Simulation summary

gaseous AlH(SiH3)(CH3)
functional: ωB97X-D3(BJ)
permanent dipole moment: 1.15 D

gaseous BCl2(OPh), name: dichloro(phenoxy)borane
functional: ωB97M-V without VV10//ωB97X-D3(BJ)
total dipole moment: 2.23 D

gaseous SnMe2(SiH3), name: dimethyl(silyl)tin
functional: ωB97M-V without VV10//ωB97X-D3(BJ)
total dipole moment: 0.82 D

gaseous [BeMe2]2
functional: PBE0-D3(BJ)
permanent dipole moment: 1.77 D
orbital energy of the HOMO: -7.60 eV
theoretical frontier orbital energy gap: 7.16 eV
E_ZPE: 385.9 kJ/mol
entropy at 298 K and standard pressure: 406 J/(mol K)
ω of the strongest IR band (harmonic): 922 1/cm

gaseous AlMe3(NCMe), NCMe: acetonitrile
functional: PBE0-D3(BJ)
permanent dipole moment: 7.93 D
orbital energy of the HOMO: -6.52 eV
theoretical frontier orbital energy gap: 5.70 eV
E_ZPE: 402.4 kJ/mol
entropy at 298 K and standard pressure: 450 J/(mol K)
ω of the strongest IR band (harmonic): 734 1/cm

gaseous InHEt2
functional: PBE0-D3(BJ)
permanent dipole moment: 0.71 D
orbital energy of the HOMO: -6.60 eV
theoretical frontier orbital energy gap: 5.37 eV
E_ZPE: 351.8 kJ/mol
entropy at 298 K and standard pressure: 396 J/(mol K)
ω of the strongest IR band (harmonic): 1748 1/cm

gaseous La(SiMe3)Cl2
functional: PBE0-D3(BJ)
permanent dipole moment: 3.32 D
orbital energy of the HOMO: -5.83 eV
theoretical frontier orbital energy gap: 3.91 eV
E_ZPE: 292.8 kJ/mol
entropy at 298 K and standard pressure: 488 J/(mol K)
ω of the strongest IR band (harmonic): 318 1/cm

gaseous Ni(CO), name: carbonylnickel
functional: ωB97M-V without VV10//ωB97X-D3(BJ)
total dipole moment: 3.12 D

gaseous Cd(Me)2, from the crystal with space group P21/c, 4 formula units per primitive cell
functional: rev-vdW-DF2
total dipole moment: 0.00 D
mean Cd-C bond length: 2.131 Å

gaseous BaF2
functional: PBE0-D3(BJ)
permanent dipole moment: 6.60 D
orbital energy of the HOMO: -8.32 eV
theoretical frontier orbital energy gap: 7.00 eV
E_ZPE: 5.8 kJ/mol
entropy at 298 K and standard pressure: 293 J/(mol K)
ω of the strongest IR band (harmonic): 428 1/cm

gaseous ZnCl2
functional: PBE0-D3(BJ)
permanent electric dipole moment: 0.00 D
E(HOMO): -9.17 eV
theoretical HOMO-LUMO gap (E_LUMO − E_HOMO): 7.49 eV
ZPVE: 6.6 kJ/mol
entropy S°(T) at T = 298 K: 274 J/(mol K)

gaseous TiCp2Me2, name: bis(cyclopentadienyl)dimethyltitanium
functional: ωB97M-V without VV10//ωB97X-D3(BJ)
total dipole moment: 1.82 D

gaseous Ti(C7H7)(C5H5) (C7H7 has SMILES C1=CC=C[CH-]C=C1), from the crystal with space group Pnma, 4 formula units per primitive cell, hypothetical packing copied from the Zr analogue
functional: rev-vdW-DF2
total dipole moment: 1.53 D
mean Ti-C bond length: 2.260 Å

gaseous AlH2(OEt), name: ethoxodihydridoaluminium
functional: ωB97M-V without VV10//ωB97X-D3(BJ)
total dipole moment: 0.96 D

gaseous As(OSiMe3)3
functional: PBE0-D3(BJ)
permanent dipole moment: 1.12 D
orbital energy of the HOMO: -7.39 eV
theoretical frontier orbital energy gap: 7.07 eV
E_ZPE: 910.3 kJ/mol
entropy at 298 K and standard pressure: 755 J/(mol K)
ω of the strongest IR band (harmonic): 895 1/cm

isolated neutral Ca–Rb atom pair, lowest-energy state found, μ > 0 for Rb(δ+) polarity
functional: scalar-relativistic r2SCAN
μ(R = 1.2 Å): -0.41 D
μ(R = 1.3 Å): -0.33 D
μ(R = 1.4 Å): -0.09 D
μ(R = 1.5 Å): 0.19 D
μ(R = 1.6 Å): 0.99 D
μ(R = 1.8 Å): 1.65 D

gaseous GeCl4(NCMe), NCMe: acetonitrile
functional: PBE0-D3(BJ)
permanent dipole moment: 3.46 D
orbital energy of the HOMO: -9.45 eV
theoretical frontier orbital energy gap: 7.00 eV
E_ZPE: 135.8 kJ/mol
entropy at 298 K and standard pressure: 489 J/(mol K)
ω of the strongest IR band (harmonic): 450 1/cm

gaseous triplet Rh(NH2)2Cl(PF3)2
functional: ωB97X-D3(BJ)
remark: a species has a lower, rearranged form; a species is a high-lying triplet, not what would really form
permanent dipole moment: 4.11 D

gaseous TaI2, name: tantalum diiodide
functional: ωB97M-V without VV10//ωB97X-D3(BJ)
remark: a ground state's spin is unsure
total dipole moment: 0.00 D

isolated neutral Mo–Ru atom pair, lowest-energy state found, μ > 0 for Ru(δ+) polarity
functional: scalar-relativistic r2SCAN
μ(R = 1.3 Å): -1.03 D
μ(R = 1.4 Å): -1.05 D
μ(R = 1.5 Å): -0.62 D
μ(R = 1.6 Å): -0.61 D
μ(R = 1.8 Å): -0.59 D
μ(R = 2 Å): -0.68 D

gaseous PhMe
functional: PBE0-D3(BJ)
permanent electric dipole moment: 0.42 D
E(HOMO): -6.96 eV
theoretical HOMO-LUMO gap (E_LUMO − E_HOMO): 6.74 eV
ZPVE: 336.8 kJ/mol
entropy S°(T) at T = 298 K: 327 J/(mol K)

gaseous InMeF2, name: difluoro(methyl)indium
functional: ωB97M-V without VV10//ωB97X-D3(BJ)
total dipole moment: 4.61 D

gaseous Ga(C5H6ClO2)3 (C5H6ClO2 has SMILES CC(=O)C(Cl)=C(C)[O-]), from the crystal with space group C2/c, 2 formula units per primitive cell, hypothetical packing copied from the Al analogue
functional: rev-vdW-DF2
total dipole moment: 0.37 D
mean Ga-O bond length: 1.972 Å

isolated neutral Co–In atom pair, lowest-energy state found, μ > 0 for In(δ+) polarity
functional: scalar-relativistic r2SCAN
μ(R = 0.3 Å): 1.60 D
μ(R = 0.35 Å): 0.86 D
μ(R = 0.4 Å): 1.83 D
μ(R = 0.45 Å): 0.89 D
μ(R = 0.5 Å): 1.39 D
μ(R = 0.6 Å): 1.69 D